Q: What does PBE give for a (11-20) film of Sb (around 11 angstroms thick, outermost antimony swapped out for bismuth)?
A: The workfunction is 4.0 eV.

Task: estimate the PBE result for a manganese atom occupying an iron lattice site (site 1 of 2) in Fe2NiB3 [Cmcm] (dopant: Mn, 12.5%).
Answer: density of states N(E) averaged over approximately E_F ± 0.4 eV 0.585 states/eV per atom, spin polarization near the Fermi level -27.59 %, net magnetic moment of the simulation cell (spin only) 8.842 μB and maximum local spin moment 1.385 μB

Task: estimate the MACE-MPA-0 (machine-learned potential) result for a carbon atom occupying a nitrogen lattice site (next to 3 Ge and 1 Si) in Ge3Si3N8 [R-3m] (1 in every 16 substituted).
Answer: energy of substitution 2.7 eV

Q: What does PBEsol give for a vanadium atom occupying a tungsten lattice site in WMoO6 [P4cc] (1 in every 4 substituted) (remark: doubtful: the moment doesn't fit the electron count, so bands are partly filled on this k-mesh)?
A: The net magnetic moment of the simulation cell (spin only) is 0.633 μB and the maximum local spin moment is 0.091 μB.

Task: estimate the PBE result for the (010) surface of TiNbB2 [Amm2] (9.9 Å film).
Answer: nearest-neighbor distance averaged over all atoms 2.062 Å, vertical distance between the film's topmost and bottommost nuclei 8.104 Å and min. internuclear distance 1.748 Å

Q: What does PBEsol give for a (10-11)-oriented GeSb2Se2Te2 surface [R-3m] (11.0 Å thick layer)?
A: The electron affinity (EA) is 4.5 eV.

Q: What does LAK give for a (100)-oriented GaAl4Sb5 surface [Imm2] (8.7 Å thick layer)?
A: The calculated smallest direct gap is 1.117 eV.
When Al0.8Ga0.2Sb (alloy, F-43m) is measured, the band gap is 1.49 eV (300 K, cast ingot, p-type 8.6e17 to 2.8e18 cm-3, optical).

Task: estimate the PBE result for the (110) surface of CrZrN2 [P4/mmm] (8.8 Å film).
Answer: calculated band gap E_g 0.0 eV